Computed values

PET-OMAD-S (machine-learned potential) run on AlVO4 (F-43m, No. 216) (remark: without LO-TO splitting) finished: top optical phonon = 1027 cm⁻¹